Calculated properties

Within CCSD(T) with measured sublimation enthalpies and rev-vdW-DF2's formation energy of the solid, the net deposition reaction W(CH₃)₆ (g) + 2 SiH₂I₂ (g) -> WSi₂ (s) + 6 CH₃ (g) + 4 HI (g) is found to have a reaction enthalpy at 298 K of 7.30 eV. Within ωB97M-V with measured sublimation enthalpies and rev-vdW-DF2's formation energy of the solid, the reaction Ni(acac)2(g) + 2 SiH4(g) → NiSi2(s) + 2 CH2CCHCCH(g) + 3 H2(g) + 4 H2O(g) (acac: acetylacetonate) (remark: this method missed its lab check) is found to have a reaction enthalpy at 298 K of 5.37 eV. the reaction Co(EtCp)2(g) + 14 HCOOH(g) → Co(s) + 28 CO(g) + 23 H2(g) was studied in ωB97M(2) with measured sublimation enthalpies (remark: the same calculation in ωB97M-V missed its lab check), where its reaction enthalpy at 298 K equals 22.73 eV. Within ωB97M(2) with measured sublimation enthalpies, the reaction RuCl4(g) + 2 [Al(CH3)2Cl]2(g) → Ru(s) + 4 Al(CH3)Cl2(g) + 4 CH3(g) (remark: the same calculation in ωB97M-V missed its lab check) is found to have a reaction enthalpy at 298 K of 2.88 eV. Pt(CH₃)₂(CO)₂(g) + O₂(g) → Pt(s) + 4 CO(g) + 3 H₂(g) was studied in CCSD(T) with measured sublimation enthalpies, where its reaction enthalpy at 298 K equals -2.19 eV. Within ωB97M(2) with measured sublimation enthalpies, deposition of solid Ni from gaseous Ni(CH₂CHCH₂)₂ and O₃ by Ni(CH₂CHCH₂)₂ + 12 O₃ → Ni + 6 CO₂ + 5 H₂ + 12 O₂, with all other species gaseous (remark: the same calculation in ωB97M-V missed its lab check) is found to have a reaction enthalpy at 298 K of -47.13 eV. Within ωB97M-V with measured sublimation enthalpies and rev-vdW-DF2's formation energy of the solid, the reaction Ti(C6H6)2(g) + 4 SiH2I2(g) → TiSi2(s) + 2 C6H6(g) + 2 SiHI3(g) + 2 H2(g) + 2 HI(g) (remark: this method missed its lab check) is found to have a reaction enthalpy at 298 K of -1.52 eV. the gas–solid reaction CoH(PF₃)₄(g) + 2 SiHCl₃(g) + 3/2 H₂(g) -> CoSi₂(s) + 4 PF₃(g) + 6 HCl(g) was studied in ωB97M(2) with measured sublimation enthalpies and rev-vdW-DF2's formation energy of the solid (remark: the same calculation in ωB97M-V missed its lab check), where its reaction enthalpy at 298 K equals 7.06 eV. solid tungsten formation via WCl₅(g) + 5/2 CH₃CH(CH₃)OH(g) → W(s) + 5/2 CH₃C(CH₃)O(g) + 5 HCl(g) was studied in ωB97M(2) with measured sublimation enthalpies (remark: the same calculation in ωB97M-V missed its lab check), where its reaction enthalpy at 298 K equals 1.77 eV. Within ωB97M-V with measured sublimation enthalpies and rev-vdW-DF2's formation energy of the solid, the reaction 1/2 [ScCl3]2(g) + 4 SiH3N(CH3)2(g) → ScSi(s) + 4 CH3NCH2(g) + 3 SiH3Cl(g) + 7/2 H2(g) (remark: this method missed its lab check) is found to have a reaction enthalpy at 298 K of 6.62 eV. the reaction Ir(cod)Cp(g) + 1/2 CH3OH(g) → Ir(s) + cod(g) + CpH(g) + 1/2 HCHO(g) (cod: 1,5-cyclooctadiene) was studied in ωB97M(2) with measured sublimation enthalpies (remark: the same calculation in ωB97M-V missed its lab check), where its reaction enthalpy at 298 K equals 1.51 eV. Within CCSD(T) with measured sublimation enthalpies, the reaction Rh(EtCp)(CO)2(g) + 0.4565 (CH3)3CNH2(g) → Rh(s) + 1.196 cyclo[C(CHCH3)CHCHCHCH](g) + 2 HCHO(g) + 0.4565 HCN(g) is found to have a reaction enthalpy at 298 K of 3.47 eV. Within CCSD(T) with measured sublimation enthalpies and rev-vdW-DF2's formation energy of the solid, the reaction NiCl2(g) + 3 SiH2I2(g) → NiSi(s) + 1/2 SiCl4(g) + 3/2 SiI4(g) + 3 H2(g) is found to have a reaction enthalpy at 298 K of -4.01 eV. the reaction 5 TiI4(g) + 23 SiH3N(CH3)2(g) → Ti5Si3(s) + 23 CH3NCH2(g) + 20 SiH3I(g) + 16 H2(g) was studied in ωB97M(2) with measured sublimation enthalpies and rev-vdW-DF2's formation energy of the solid (remark: the same calculation in ωB97M-V missed its lab check), where its reaction enthalpy at 298 K equals 33.68 eV. Within ωB97M(2) with measured sublimation enthalpies and rev-vdW-DF2's formation energy of the solid, the overall deposition reaction RuF₅(g) + 4 AlH(CH₃)₂(g) → RuAl(s) + 2 Al(CH₃)₂F(g) + AlF₃(g) + 4 CH₄(g) (remark: the same calculation in ωB97M-V missed its lab check) is found to have a reaction enthalpy at 298 K of -17.49 eV. Within CCSD(T) with measured sublimation enthalpies, the reaction Cu(P(CH3)3)Cp(g) + 1/2 Al(C2H5)3(g) → Cu(s) + 1/2 Al(C2H5)2Cp(g) + 1/2 CpH(g) + P(CH3)3(g) + 1/2 C2H4(g) is found to have a reaction enthalpy at 298 K of 0.48 eV. Within ωB97M(2) with measured sublimation enthalpies and rev-vdW-DF2's formation energy of the solid, the reaction 3 Al(C2H5)3(g) + Ni(CH2CHCH2)2(g) → NiAl(s) + 2 Al(CH2CHCH2)(C2H5)2(g) + 5 C2H4(g) + 5/2 H2(g) (remark: the same calculation in ωB97M-V missed its lab check) is found to have a reaction enthalpy at 298 K of 3.18 eV. Within ωB97M-V with measured sublimation enthalpies and rev-vdW-DF2's formation energy of the solid, the reaction MoOCl4(g) + Si2Cl6(g) + 6 H2(g) → MoSi2(s) + 10 HCl(g) + H2O(g) (remark: this method missed its lab check) is found to have a reaction enthalpy at 298 K of 1.69 eV. the reaction 21/2 [AlH(CH3)2]2(g) + 9/4 [CuCl]4(g) → Cu9Al4(s) + 8 Al(CH3)3(g) + 9 Al(CH3)2Cl(g) + 21/2 H2(g) was studied in ωB97M-V with measured sublimation enthalpies and rev-vdW-DF2's formation energy of the solid (remark: this method missed its lab check), where its reaction enthalpy at 298 K equals -7.00 eV. the reaction Mo((CH3)3CN)2(N(CH3)2)2(g) + 8 O3(g) → Mo(s) + 12 CO2(g) + 15 H2(g) + 2 N2(g) was studied in ωB97M(2) with measured sublimation enthalpies (remark: the same calculation in ωB97M-V missed its lab check), where its reaction enthalpy at 298 K equals -61.44 eV. Within CCSD(T) with measured sublimation enthalpies and rev-vdW-DF2's formation energy of the solid, the reaction 5 MoOCl4(g) + 8 SiH3N(CH3)2(g) → Mo5Si3(s) + 5 SiCl4(g) + 3 CH3NCH2(g) + 5 HCN(g) + 5 CO(g) + 26 H2(g) is found to have a reaction enthalpy at 298 K of -3.70 eV. the reaction 7 Al(CH3CH(CH2)CH3)3(g) + RuF5(g) → RuAl2(s) + 5 Al(CH3CH(CH2)CH3)2F(g) + 11 CH3C(CH2)CH3(g) + 11/2 H2(g) was studied in CCSD(T) with measured sublimation enthalpies and rev-vdW-DF2's formation energy of the solid, where its reaction enthalpy at 298 K equals -8.39 eV. Within ωB97M(2) with measured sublimation enthalpies and rev-vdW-DF2's formation energy of the solid, the reaction Sc(Me-amd)Cp2(g) + 4 [Al(CH3)2Cl]2(g) → Al3Sc(s) + AlCp(g) + 4 Al(CH3)Cl2(g) + 19/2 C2H4(g) + 2 HCN(g) + 5 H2(g) (Me-amd: N,N'-dimethylacetamidinate) (remark: the same calculation in ωB97M-V missed its lab check) is found to have a reaction enthalpy at 298 K of 18.48 eV.